{"compound": "initially uncovered monoclinic-phase HfO2 (-111) facet following adsorption of 5.3 HCl per square nanometre", "system": "1.31 nm² cell", "method": "r2SCAN+rVV10", "remark": "a rebuilt layer, which a real surface needn't reach", "mean net atomic charge (Bader) before modification, surface O that gains 2 added H neighbors [e]": -1.25, "mean atoms-in-molecules (AIM) Bader charge after the modification for surface O having 2 added H in its coordination shell [e]": -1.24, "average initial length of the O–Hf back bonds left unbroken by the modification, for surface O atoms that bond to 2 added H [Å]": 1.969, "mean d(O–Hf) of intact back bonds, post-modification, surface O with 2 added H [Å]": 2.292}
{"compound": "alpha-cristobalite SiO2 (101) surface, single silanol coverage 4.9 /nm²", "system": "reaction O-H* + B2H6 → O-B2H5* + H2 (first ligand exchange), 1.63 nm² cell", "method": "transition-state theory on r2SCAN+rVV10", "remark": "this method missed its lab check on barriers; a lower path may exist; other bonds change too", "log10 of the rate coefficient in s⁻¹ for crossing the barrier out of the adsorbed state at 300 °C": 3.8, "log10 of the rate coefficient in s⁻¹ for crossing the barrier out of the adsorbed state at 400 °C": 4.9}
{"compound": "amorphous phase of In-Ga-Zn-O with 4:2:3 cation stoichiometry", "system": "In atom (bonded to 5 O; 2.85 Å from the defect) at interstitial H (charge +1; as a hydroxyl; nearest metals Zn at 2.5 Å, In at 2.6 Å, In at 2.9 Å, In at 3.1 Å and Ga at 3.2 Å)", "method": "HSE06 on r2SCAN geometries", "remark": "such values missed their lab check, which had only other elements; a learned potential made the glass", "¹¹⁵In quadrupole coupling C_Q (eQV_zz/h) [MHz]": -104}
{"compound": "single Zn atom on freestanding 1H-phase MoS2 monolayer with both S atoms removed from each of two neighbouring columns", "method": "rev-vdW-DF2 on r2SCAN+rVV10 geometries", "remark": "the same calculation in r2SCAN+rVV10 missed its lab check", "depth of the deepest binding site below the free-atom energy (positive if bound) [eV]": 0.85, "penetration transition-state energy vs. free atom [eV]": 1.01, "lowest-energy-site energy with respect to an adatom on the pristine monolayer [eV]": -0.70, "relative energy of the pass-through transition state (zero: adatom on pristine sheet) [eV]": 1.16}
{"compound": "pristine α-Al2O3(0001)", "system": "etch step *OH + *OH → *O + H2O(g) (H2O forming from OH and a neighbouring OH; once the site has reacted with 2 HF), 1.37 nm² cell", "method": "RPBE//r2SCAN+rVV10", "remark": "not checked against measurements; a better way to the gas may need less", "energy to desorb the gaseous product [eV]": 0.54}
{"compound": "SiO2 on the polar faces of 4H-SiC (model 4)", "system": "C atom (bonded to 3 Si at 1.78 to 1.79 Å; 0.0 Å from the defect's centre; 0.9 Å into the 4H-SiC from the interface at the C face (000-1) of 4H-SiC) at a C dangling bond (backed by three Si) (charge -1; 0.9 Å into the 4H-SiC from the interface at the C face (000-1) of 4H-SiC) in a stack", "method": "PBEsol ΔSCF on HSE06 geometries", "remark": "atoms' shifts narrowly missed their lab check; one small model of the interface", "ΔEB(C 1s) relative to the mean EB inside the 4H-SiC without the defect [eV]": -1.92, "C 1s ΔBE (initial-state part, ref. mean BE inside 4H-SiC without the defect) [eV]": -1.87, "screening contribution to the C 1s binding-energy shift, referenced to the average peak position inside the 4H-SiC without the defect [eV]": -0.05}
{"compound": "silicon-I", "system": "Bi_Si, charge +1, no free-carrier scattering, 1e20 defects/cm³", "method": "PBEsol (partly with r2SCAN force constants) + T-matrix and Boltzmann transport", "remark": "the same calculation in r2SCAN missed its lab check on dopants that give free carriers; from a small supercell, whose images affect the defect strongly", "mean phonon-defect scattering rate at 1 THz (force-constant perturbation only) [ns⁻¹]": 0.013, "mean phonon-defect scattering rate at 1.5 THz (force-constant perturbation only) [ns⁻¹]": 0.079, "mean phonon-defect scattering rate at 2 THz (force-constant perturbation only) [ns⁻¹]": 0.35, "mean phonon-defect scattering rate at 3 THz (force-constant perturbation only) [ns⁻¹]": 18, "mean phonon-defect scattering rate at 4 THz (force-constant perturbation only) [ns⁻¹]": 59, "mean phonon-defect scattering rate at 6 THz (force-constant perturbation only) [ns⁻¹]": 35}
{"compound": "free-standing (010) slab of polar orthorhombic (Pca21) Hf0.5Zr0.5O2 with 6 cation layers", "system": "polar axis c, Hf and Zr in alternate planes, with 1 × (O replaced by 2 Cl) on each face per 27 Å² cell", "method": "one-shot HSE06 on r2SCAN+rVV10 orbitals and geometries", "remark": "not checked against measurements", "surface energy (mean of both faces, relative to the crystal and free HCl and H2O at 0 K) [J/m2]": 1.02, "E_rel w.r.t. bulk monoclinic P21/c, HCl(g) and H2O(g) at 0 K [meV per cation]": 349.4, "energy of the uncleaved crystal above the bulk monoclinic phase (space group P21/c) [meV per cation]": 66.1, "E_sub per substitution of 2 Cl for one O on the pristine slab, using HCl and producing H2O (negative when energetically favoured) [eV]": -1.339, "ionization energy shift with respect to the bare film (referenced to the bulk band edge, average of both faces) [eV]": 1.16}
{"compound": "gaseous CuCp(CO)", "system": "name: carbonyl(cyclopentadienyl)copper", "method": "B2GP-PLYP-D3(BJ)//ωB97X-D3(BJ)", "remark": "not checked against measurements", "vertical ionization potential [eV]": 8.17, "AIE [eV]": 8.04}
{"compound": "clean (100) surface of TiC", "system": "reaction H2 → H* + H*, 1.21 nm² cell", "method": "rev-vdW-DF2//r2SCAN+rVV10", "remark": "r2SCAN+rVV10 missed its lab check on barriers", "activation barrier from the adsorbed state [eV]": 0.80, "transition-state energy relative to the separated reactants [eV]": 0.67}
{"compound": "bare rutile TiO2(110)", "system": "ordered monolayer of the thiol C4H10S (R-SH → RS* + H*, R = butyl, H* on a surface anion)", "method": "optB88-vdW on rev-vdW-DF2 geometries", "remark": "not checked against measurements; sensitive to the slab's thickness; a small difference, which magnifies errors; at one density or more, protons moved, so the layer isn't quite the equation's product", "ΔE per added molecule (2.61 → 3.49 molecules/nm², ΔE < 0 favorable) [eV]": -1.6}
{"compound": "(2×2)-O/Ru(0001) (0.25 ML, hcp hollow)", "system": "intact adsorbed benzaldehyde, coverage 0.99 per nm²", "method": "r2SCAN on r2SCAN+rVV10 geometries", "remark": "a bond of the surface opens", "work function after adsorption [eV]": 4.46}
{"compound": "amorphous phase of In-Ga-Zn-O with 2:1:2 cation stoichiometry", "system": "O atom (bonded to 1 In and 3 Zn; 3.66 Å from the defect) at an O vacancy holding one H (charge +1; as H on metal; the missing O was bonded to 2 In and 2 Zn; nearest metals In at 2.1 Å, In at 2.3 Å, Zn at 2.5 Å, Zn at 3.1 Å and In at 3.7 Å)", "method": "LAK on r2SCAN geometries", "remark": "such values missed their lab check; a learned potential made the glass; the sign means little, as η is near 1", "C_Q(¹⁷O) [MHz]": 2.10}
{"compound": "gas-phase reaction InCl2(StBu) → InCl2(SH) + Me2C=CH2", "method": "transition-state theory on CCSD(T)//PBE0-D3(BJ)", "remark": "not checked against measurements", "log10 of the high-pressure-limit rate constant in s⁻¹ at 200 °C": -9.3, "log10 of the high-pressure-limit rate constant in s⁻¹ at 300 °C": -5.1, "log10 of the high-pressure-limit rate constant in s⁻¹ at 400 °C": -2.2}
{"compound": "gas-phase reaction SbH2F → SbH + HF", "method": "r2SCAN-D4//PBE0-D3(BJ)", "remark": "not checked against measurements", "ΔrH(298 K) [kJ mol⁻¹]": 122.7}
{"compound": "SiH2CH3* dissociation to CH3* + SiH2* on CoSi2(111)-Si", "method": "rev-vdW-DF2", "remark": "this method missed its lab check", "intrinsic activation energy of the surface step, from the adsorbed reactant [eV]": 0.69}
{"compound": "a single Rh adatom at an A step (with a square microfacet), with Si in every second site of its edge, of Rh(111)", "method": "RPBE", "remark": "the same calculation in r2SCAN+rVV10 missed its lab check on barriers; the adatom is metastable, as it's lower once it enters or rearranges the surface; the added element's arrangement is assumed", "hopping activation energy on the upper side of the step, on the terrace [eV]": 0.128, "hop barrier for an adatom attached at the step's foot, moving along the step [eV]": 0.823, "step-descent barrier by hopping, from the upper step edge [eV]": 0.556, "Ehrlich–Schwoebel barrier for hopping (step-descent saddle energy minus terrace saddle energy) [eV]": -0.319, "descent saddle-point energy for the exchange mechanism, relative to the upper-edge adsorption site [eV]": 0.094, "step-edge (Ehrlich–Schwoebel) barrier for interlayer exchange, descent saddle minus terrace saddle [eV]": -0.781}
{"compound": "amorphous InGaZnO4", "system": "Zn atom (bonded to 4 O; to 5 O without the defect; 2.41 Å from the defect) at interstitial H (charge -1; as a hydroxyl; nearest metals Zn at 2.4 Å, Ga at 2.7 Å, In at 2.8 Å, In at 2.9 Å and Zn at 3.3 Å)", "method": "LAK on r2SCAN geometries", "remark": "such values missed their lab check; a learned potential made the glass; metals trap two of the electrons, and in HSE06 such forms are almost never as stable as charge +1; includes a lasting rearrangement of the glass", "nuclear quadrupole coupling constant C_Q of ⁶⁷Zn [MHz]": 27.8}
{"compound": "(001)Si/SiO2 structure (model no. 3)", "system": "Si atom (bonded to 1 O at 1.64 Å and 3 Si at 2.33 to 2.35 Å; 3.0 Å from the defect's centre; 2.4 Å into the Si from the interface) at a regular Si-Si bond with added H (charge -1; 0.5 Å into the Si from the interface) in a stack", "method": "HSE06", "remark": "one small model of the interface; the passivant doesn't stay bonded at the defect; the named bond stays whole, and another breaks", "net charge on Si from ground-state IAO population analysis [e]": 0.47}
{"compound": "polar Pca2₁ phase of Hf0.75Zr0.25O2 with 6.25 cat.% Sr and compensating vacancies on 3.12% of O sites", "system": "stress-free, one quasi-random Hf23Zr7Sr2O62 cell", "method": "LDA", "remark": "not checked against measurements", "calculated electronic band gap (counting any defect levels) [eV]": 3.48}
{"compound": "amorphous In2O3", "system": "O atom (bonded to 3 In; 3.96 Å from the defect) at interstitial H (charge -1; as H on metal; nearest metals In at 2.0 Å, In at 2.0 Å, In at 2.6 Å, In at 2.8 Å and In at 3.4 Å)", "method": "r2SCAN", "remark": "such values missed their lab check; a learned potential made the glass; usually not the lowest form at this charge", "C_Q(¹⁷O) [MHz]": 3.55, "EFG asymmetry parameter η": 0.32}
{"compound": "cubic copper", "space_group": "No. 225", "system": "cleavage through a sheet of interstitial B in the (111) plane, 4.52 B per nm² or 1 per 4 primitive cells of the plane, neutral cell, cut between atomic planes 2.06 Å apart", "method": "r2SCAN+rVV10 on r2SCAN geometries", "remark": "not checked against measurements", "change in relaxed work of separation per B atom (bulk-to-surface segregation energy, negative if embrittling) [eV]": -0.25, "relaxed (W_sep − W_sep,pure)/W_sep,pure [%]": -4.9, "relaxed work of separation W_sep (both surfaces combined) [J/m2]": 3.54}
{"compound": "tetragonal hafnium silicate", "space_group": "No. 141", "system": "V_Si, charge -2, spin 1, about C2 symmetry, nucleus: Hf with 8 O at 1.93 to 2.37 Å, 4.42 Å from the atom with the most spin, mean of 2 alike", "method": "HSE06", "remark": "this charge is never the stable one; the isotropic part lacks core polarization", "¹⁷⁷Hf A-tensor eigenvalue of smallest magnitude [MHz]": 2.55, "¹⁷⁷Hf principal hyperfine coupling constant (middle by magnitude) [MHz]": 2.63, "largest-magnitude principal value of the ¹⁷⁷Hf hyperfine tensor [MHz]": 3.72}
{"compound": "gaseous CMe⁻", "system": "triplet, anion of: methylcarbon", "method": "ωB97X-D3(BJ)", "d(C–C) [Å]": 1.516}
{"compound": "Bi/GaS monolayer with one upper-face S monovacancy (one Bi atom, no substrate)", "method": "RPBE on r2SCAN+rVV10 geometries", "remark": "the same calculation in r2SCAN+rVV10 missed its lab check; may not be converged", "depth of the deepest binding site below the free-atom energy (positive if bound) [eV]": 1.53, "penetration transition-state energy vs. free atom [eV]": 2.21, "lowest-energy-site energy with respect to an adatom on the pristine monolayer [eV]": -1.62, "relative energy of the pass-through transition state (zero: adatom on pristine sheet) [eV]": 2.12}
{"compound": "gas-phase dissociative ionization e⁻ + SiMe3(OtBu) → SiMe2(OtBu)⁺ + CH3 + 2 e⁻", "method": "r2SCAN-D4//ωB97X-D3(BJ)", "remark": "not checked against measurements", "0 K thermochemical limit for the reaction [eV]": 9.45}
{"compound": "MoO2Cl2 on the Mo/Si-terminated (110) surface of tetragonal MoSi2", "method": "r2SCAN+rVV10//rev-vdW-DF2", "remark": "the same calculation in rev-vdW-DF2 missed its lab check", "surface binding energy of the adsorbate, Eb (negative if bound) [eV]": -3.93, "E_f (vs. Mo(s), HCl(g), H2O(g), H2(g)) [eV]": -4.25}
{"compound": "bare W(110)", "system": "reaction HfCp2Me2 → Hf(C5H5)2Me* + Me* (HfCp2Me2 = bis(cyclopentadienyl)dimethylhafnium) at a full inhibitor layer of pyridine (bound by pyridine → C5H4N* + ½ H2; 4.7 per nm²), 1.48 nm² cell, gas at 10 Pa", "method": "transition-state theory on optB88-vdW//r2SCAN+rVV10", "remark": "not checked against measurements; a higher saddle may lie on the way; the reference layer relaxed to a lower form; with estimated vibrations", "Arrhenius activation energy referenced to the adsorbed state at 250 °C [eV]": 3.03, "log10 k_fwd (k_fwd in s⁻¹, adsorbed reactant) at 250 °C": -19.1, "log10 of the reverse rate constant in s⁻¹ at 250 °C": -5.2, "log10 of the reactive sticking probability at 250 °C": -30.1}
{"compound": "cubic tantalum", "space_group": "No. 229", "system": "jump of one solute In atom into a neighboring Ta vacancy, 2.86 Å jump with fractional vector 0.5, 0.5, 0.5", "method": "LAK + a wind-force scattering model", "remark": "the same calculation in r2SCAN missed its lab check; its sign is often wrong in transition metals", "electron-wind coefficient K = Z*_wind ρ for current along the jump (negative for a push along the electron flow) [μΩ·cm]": 62}
{"compound": "gas-phase ion-pair formation e⁻ + AsCl2(NHMe) → AsCl2⁻ + NHMe⁺ (rearranged) + e⁻", "method": "CCSD(T)//ωB97X-D3(BJ)", "remark": "not checked against measurements; a ground state's spin is unsure", "0 K thermochemical limit for the reaction [eV]": 7.00}
{"compound": "amorphous Si3N4 film surface with NH2 and NH site densities of 4.3 and 4.3 nm⁻², respectively", "system": "reaction [CHO2]* + MoO2Cl2 → Cl* + [CHO2]MoO2Cl at a full inhibitor layer of HCOOH (bound by HCOOH + NH2* → CHO2* + NH3; 4.3 per nm²), less one molecule per cell,, 1.16 nm² cell", "method": "r2SCAN+rVV10", "remark": "not checked against measurements; its edge-sharing tetrahedra may be unusually reactive; one patch of a glass that a learned potential made; the separated products may be too high; the slab has a lower form", "ΔE_rxn (separated reactants → separated products) [eV]": 0.52}
{"compound": "Ni5Al3", "space_group": "Cmmm", "system": "Ni on Al's site, the 2b Al site, with the a axis shorter than b", "method": "PBEsol + dilute-defect thermodynamics", "remark": "not checked against measurements", "effective energy of formation of the defect at low temperature, stoichiometric crystal [eV]": 0.46}